Calculated properties

With r2SCAN+rVV10 with HSE06 band edges, we obtain for P21/m In6S7(101) on P4mm PbTiO3(100) a VBM of In6S7 relative to PbTiO3 of 1.64 eV and a CBM of In6S7 relative to PbTiO3 of -0.51 eV.
Calculations on orthorhombic Sb2S3(100) on top of tetragonal InGaAs2(001) [zincblende (100)] with r2SCAN+rVV10 with HSE06 band edges yield a VBM of Sb2S3 relative to InGaAs2 of -1.60 eV and a CBM of Sb2S3 relative to InGaAs2 of -0.38 eV.
Calculations on cubic SrZrO3(100) on top of tetragonal BaCu2O2(001) with r2SCAN+rVV10 with HSE06 band edges yield a VBM of SrZrO3 relative to BaCu2O2 of -1.02 eV and a CBM of SrZrO3 relative to BaCu2O2 of 1.24 eV.
With r2SCAN+rVV10 with HSE06 band edges, we obtain for cubic CsPbCl3(110) on top of cubic CdS(110) a VBM of CsPbCl3 relative to CdS of 0.59 eV.
Calculations on Pm-3m Mg3NF3(100) on P-4m2 InGaP2(100) [zincblende (110)] with r2SCAN+rVV10 with HSE06 band edges yield a VBM of Mg3NF3 relative to InGaP2 of -1.46 eV and a CBM of Mg3NF3 relative to InGaP2 of 2.24 eV.
With r2SCAN+rVV10 with HSE06 band edges, we obtain for hexagonal MoS2(0001) on top of rhombohedral InSe(0001) a VBM of MoS2 relative to InSe of 0.16 eV and a CBM of MoS2 relative to InSe of 0.48 eV.
With r2SCAN+rVV10 with HSE06 band edges, we obtain for tetragonal ZnSnAs2(100) on top of cubic GaAs(100), coincidence cell 2 (remark: not checked against measurements) a VBM of ZnSnAs2 relative to GaAs of 0.08 eV and a CBM of ZnSnAs2 relative to GaAs of -0.58 eV.
With r2SCAN+rVV10 with HSE06 band edges, we obtain for orthorhombic Bi2SiO5(100) on top of tetragonal K2HgO2(001) a VBM of Bi2SiO5 relative to K2HgO2 of -2.81 eV.
Calculations on tetragonal CuAlS2(110) on top of tetragonal CuGaS2(110) with r2SCAN+rVV10 yield a VBM of CuAlS2 relative to CuGaS2 of -0.20 eV.
Calculations on Fm-3m BaS(100) on P21 Te2O5(001) with r2SCAN+rVV10 with HSE06 band edges yield a VBM of BaS relative to Te2O5 of 2.04 eV and a CBM of BaS relative to Te2O5 of 1.77 eV.
With r2SCAN+rVV10 with HSE06 band edges, we obtain for hexagonal AlN(11-20) on top of trigonal SiO2(10-10) a VBM of AlN relative to SiO2 of 2.52 eV and a CBM of AlN relative to SiO2 of 0.30 eV.
Calculations on orthorhombic PtF4(010) on top of monoclinic ZrO2(110) with r2SCAN+rVV10 with HSE06 band edges yield a VBM of PtF4 relative to ZrO2 of -1.04 eV and a CBM of PtF4 relative to ZrO2 of -2.94 eV.
With r2SCAN+rVV10, we obtain for tetragonal Ga2AsP(112) [zincblende (110)] on top of cubic Si(110), coincidence cell 2 (remark: not checked against measurements) a VBM of Ga2AsP relative to Si of -0.07 eV and a CBM of Ga2AsP relative to Si of 0.58 eV.
With r2SCAN+rVV10 with HSE06 band edges, we obtain for F-43m ZnS(100) on Cm AlGa3N4(010) [wurtzite (11-20)] a VBM of ZnS relative to AlGa3N4 of -0.19 eV and a CBM of ZnS relative to AlGa3N4 of -0.52 eV.
With r2SCAN+rVV10 with HSE06 band edges, we obtain for Pnma CuSbS2(001) on P42/nmc ZrO2(101) a VBM of CuSbS2 relative to ZrO2 of 2.82 eV and a CBM of CuSbS2 relative to ZrO2 of -1.23 eV.
Calculations on orthorhombic Si2CN4(100) on top of trigonal SrMg2Bi2(0001) with r2SCAN+rVV10 with HSE06 band edges yield a VBM of Si2CN4 relative to SrMg2Bi2 of -2.91 eV and a CBM of Si2CN4 relative to SrMg2Bi2 of 2.30 eV.
Calculations on Fd-3m MgIn2S4(100) on Cmc21 SrBi2Ta2O9(100) with r2SCAN+rVV10 with HSE06 band edges yield a VBM of MgIn2S4 relative to SrBi2Ta2O9 of 1.59 eV and a CBM of MgIn2S4 relative to SrBi2Ta2O9 of 0.58 eV.
Calculations on cubic YN(100) on top of tetragonal Sr4P2O(001) with r2SCAN+rVV10 with HSE06 band edges yield a VBM of YN relative to Sr4P2O of -0.23 eV and a CBM of YN relative to Sr4P2O of -1.07 eV.
With r2SCAN+rVV10 with HSE06 band edges, we obtain for P63/mmc InSe(0001) on I4/mmm K2HgO2(110) a VBM of InSe relative to K2HgO2 of -0.26 eV and a CBM of InSe relative to K2HgO2 of -2.42 eV.
With r2SCAN+rVV10 with HSE06 band edges, we obtain for hexagonal ZnO(11-20) on top of tetragonal SnO(001) a VBM of ZnO relative to SnO of -1.64 eV and a CBM of ZnO relative to SnO of 0.64 eV.
With r2SCAN+rVV10 with HSE06 band edges, we obtain for cubic CuI(100) on top of tetragonal AlInAs2(001) [zincblende (100)], coincidence cell 4 (remark: not checked against measurements) a VBM of CuI relative to AlInAs2 of 0.37 eV and a CBM of CuI relative to AlInAs2 of 1.53 eV.
With r2SCAN+rVV10 with HSE06 band edges, we obtain for P3121 Te(10-10) on P63/m Si3N4(11-20) a VBM of Te relative to Si3N4 of 2.29 eV and a CBM of Te relative to Si3N4 of -3.09 eV.
With r2SCAN+rVV10 with dielectric-dependent hybrid r2SCAN band edges, we obtain for F-43m GaP(110) on F-43m ZnSe(110) a VBM of GaP relative to ZnSe of 0.57 eV.
Calculations on I-43d Bi4Ge3O12(110) on F-43m ZnTe(110) with r2SCAN+rVV10 with HSE06 band edges yield a VBM of Bi4Ge3O12 relative to ZnTe of -2.69 eV.
Calculations on rhombohedral NaTmS2(10-14) on top of tetragonal Si3Ge(110) [diamond structure (100)] with r2SCAN+rVV10 with HSE06 band edges (remark: 4f levels left out) yield a VBM of NaTmS2 relative to Si3Ge of -1.49 eV and a CBM of NaTmS2 relative to Si3Ge of 0.86 eV.
With r2SCAN+rVV10 with HSE06 band edges, we obtain for cubic GaN(110) on top of zircon-type HfSiO4(101) a VBM of GaN relative to HfSiO4 of 2.19 eV and a CBM of GaN relative to HfSiO4 of -2.10 eV.
With r2SCAN+rVV10 with HSE06 band edges, we obtain for half-Heusler YNiSb(110) on top of tetragonal ZrO2(100) a VBM of YNiSb relative to ZrO2 of 4.05 eV and a CBM of YNiSb relative to ZrO2 of -1.25 eV.
Calculations on cubic SrZrO3(100) on top of tetragonal CdZnTe2(001) [zincblende (100)] with r2SCAN+rVV10 with HSE06 band edges yield a VBM of SrZrO3 relative to CdZnTe2 of -2.39 eV and a CBM of SrZrO3 relative to CdZnTe2 of 0.93 eV.
Calculations on cubic RbMnF3(110) on top of orthorhombic CaZrO3(001) with r2SCAN+rVV10 with HSE06 band edges yield a VBM of RbMnF3 relative to CaZrO3 of 0.43 eV and a CBM of RbMnF3 relative to CaZrO3 of 0.29 eV.
Calculations on P21/m ZrS3(001) on Ia-3 Dy2O3(110) with r2SCAN+rVV10 with HSE06 band edges (remark: 4f levels left out) yield a VBM of ZrS3 relative to Dy2O3 of -0.78 eV and a CBM of ZrS3 relative to Dy2O3 of -4.30 eV.
With r2SCAN+rVV10 with HSE06 band edges, we obtain for chalcopyrite ZnSnSb2(110) on top of trigonal BaSb2O6(10-11) a VBM of ZnSnSb2 relative to BaSb2O6 of 3.23 eV and a CBM of ZnSnSb2 relative to BaSb2O6 of -1.28 eV.
Calculations on chalcopyrite AgGaTe2(110) on top of tetragonal AgInSe2(110) with r2SCAN+rVV10 with dielectric-dependent hybrid r2SCAN band edges (remark: not checked against measurements) yield a VBM of AgGaTe2 relative to AgInSe2 of 0.61 eV and a CBM of AgGaTe2 relative to AgInSe2 of 0.72 eV.